the reaction Al(CH3CH(CH2)CH3)2* → Al(CH3CH(CH2)CH3)* + CH3CH(CH2)CH3* on Al/Co-terminated CoAl(110); harmonic transition-state theory on rev-vdW-DF2 (remark: this method missed its lab check on barriers); lg(k_fwd/s⁻¹) at 200 °C 10.0; lg(k_fwd/s⁻¹) at 300 °C 10.6; lg(k_fwd/s⁻¹) at 400 °C 10.9; log10 of the backward rate constant in site⁻¹ s⁻¹ at 300 °C and unit coverages 7.3
the gas-phase dissociation Ru(C6H6)(cod) → Ru(cod) + C6H6, cod: 1,5-cyclooctadiene; r2SCAN-D4//ωB97X-D3(BJ) (remark: not checked against measurements); bond strength (BDE, 0 K) 2.45 eV
SiH2(NMe2)2 adsorbed on bare α-Al2O3(0001), not dissociated, surface concentration 0.73E14 cm-2; HSE06-D3//r2SCAN+rVV10 (remark: not checked against measurements; partly dissociated, with a bond stretched by over 18%; a bond of the surface opens); adsorption energy, defined as E(adsorbate/surface) − E(surface) − E(free adsorbate) -3.40 eV
amorphous InGaZnO4 of low density (5.53 g/cm³), defect-free, quenched sample 8; HSE06 ΔSCF on r2SCAN geometries (remark: such values missed their lab check; a learned potential made the glass); shift of the mean ΔBE (O 1s − In 3d) from its value in crystalline In2O3 0.19 eV; shift in mean XPS binding energy difference (O 1s − Ga 2p), referenced to crystalline β-phase Ga2O3 -0.35 eV; shift of the mean ΔBE (O 1s − Zn 2p) from its value in crystalline ZnO -0.13 eV
gaseous TiF2, name: titanium difluoride; ωB97M-V without VV10//ωB97X-D3(BJ); permanent electric dipole moment 2.21 D
added Bi atom in a-Ti42C17N41, inserted into the largest voids, then relaxed, average over sites; PBEsol on r2SCAN geometries (remark: not checked against measurements; a learned potential made the glass; the glass settled further at some sites); solution energy relative to bulk Bi 1.10 eV
BPSG (Si28B6P4O75 model, Si:B:P = 14:3:2), one HF molecule, at rest in the lowest-energy site of one cell, centered 2.12 Å from the nearest atom of the pristine glass, shortest contact H–O 1.47 Å; r2SCAN+rVV10 (remark: the glass is a bond-switching model; for the intact gas, which may also react with the glass); net Bader charge on the molecule -0.06 e; bond length r of the molecule 0.996 Å; displacement of the most displaced atom of the amorphous host 0.54 Å; ΔE_strain of the amorphous host 0.36 eV
SiO2/Si0.75Ge0.25(001) strained to Si, Si dangling bond (backed by two Si and one Ge, a model of the Pb1 centre) near the interface, within Si0.75Ge0.25, 1.0 Å from interface no. 1; HSE06 hybrid DFT (remark: one site in one model; this method failed its lab check on Si and SiC); U_eff = E(q+1) + E(q−1) − 2E(q) at q = 0 0.91 eV
solid Ga(C8H20N3)H2 (C8H20N3 has SMILES CN(C)CC[N-]CCN(C)C), molecular crystal, space group Pbcn, 4 formula units per primitive cell; rev-vdW-DF2 (remark: this method missed its lab check on differences between like compounds; this functional's sublimation energies depend on the pseudopotentials); sublimation energy excluding zero-point and thermal contributions 88.8 kJ mol⁻¹; estimated sublimation enthalpy ΔH_sub at 298 K (static ΔE_sub − 2RT) 83.9 kJ mol⁻¹; intermolecular cohesive energy (molecules fixed in their crystal conformation) 89.9 kJ mol⁻¹; conformational energy change from the in-crystal to the relaxed gas-phase geometry -1.1 kJ mol⁻¹
Si-terminated bare CoSi2(111) surface (outermost trilayer Si-Co-Si), F atom (bonded to Si of the surface) of reacted CF3 (split into CF2 (on Co and Si) and F (on Si)), adsorption density 0.91 nm⁻²; r2SCAN ΔSCF on r2SCAN+rVV10 geometries (remark: not checked against measurements; other products may be lower); F 1s BE shift (after adding the work function of the surface without adsorbates, reference: F attached to H in HF vapor) -4.48 eV; F 1s XPS shift due to initial-state effects, relative to H-bound F in HF vapor, after adding the work function of the surface without adsorbate 0.18 eV; final-state component ΔE_final of the F 1s shift from F bonded to H in HF gas, after addition of the work function of the surface without adsorbate -4.66 eV
gaseous AuCl(PF3), name: chloro(trifluorophosphine)gold; PBE0-D3(BJ)//ωB97X-D3(BJ) (remark: not checked against measurements); vertical ionization energy 10.29 eV; AIE 10.15 eV; VEA 0.35 eV; adiabatic electron affinity (EA_a) 1.09 eV; vertical detachment energy (VDE) of the anion 3.82 eV
gaseous CHFI, name: fluoroiodomethyl radical; binary-encounter-Bethe (BEB) theory on Hartree-Fock orbitals with an ωB97M-V threshold (remark: not checked against measurements); electron-impact total ionization cross section (TICS) at 70 eV 7.83 Å²; electron-impact total ionization cross section (TICS) at 100 eV 7.53 Å²; electron-impact total ionization cross section (TICS) at 200 eV 5.92 Å²; electron-impact total ionization cross section (TICS) at 500 eV 3.48 Å²; electron-impact total ionization cross section (TICS) at 1000 eV 2.11 Å²
gaseous MoEtCl, name: chloro(ethyl)molybdenum; ωB97M-V without VV10//ωB97X-D3(BJ); permanent electric dipole moment 4.73 D
Si(100)-(2×1), with one Br on each dimer atom, etch step (*Si)SiBr3 + *Si-Br → *Si-*Si + SiBr4(g), where the two that stay were already bonded before the step (SiBr4 leaving, with a neighbour's Br; once the site has reacted with 2 HBr), 1.18 nm² cell; RPBE//r2SCAN+rVV10 (remark: not checked against measurements; includes the strain of a crowded layer); ΔE_r to the separated products at the best site found -2.06 eV; reaction energy to the adsorbed products, before desorption -1.45 eV
B substituting for Si at the (211) twin boundary in C11b MoSi2, substituting for Si 1.2 Å from the boundary plane, one solute atom per 0.85 nm²; r2SCAN meta-GGA (remark: not checked against measurements); segregation energy E_seg (zero: solute substituting in bulk MoSi2, negative: bound) -0.51 eV
amorphous multicomponent oxide with In, Ga and Zn cations in a mole ratio of 4:1:1, In atom (bonded to 4 O; 2.72 Å from the defect) at interstitial H (charge +1; as a hydroxyl; nearest metals In at 2.6 Å, In at 2.6 Å, In at 2.7 Å, In at 3.2 Å and In at 3.5 Å); r2SCAN meta-GGA (remark: not checked against measurements; a learned potential made the glass; the structure isn't a minimum in HSE06; without the cell's charged background, about 0.2 eV higher per unit of positive charge; with the core hole its sign may differ); initial-state In 1s binding energy relative to the average for indium in the defect-free film 0.69 eV; initial-state In 1s core-level binding energy shift relative to the same atom in the defect-free structure -0.01 eV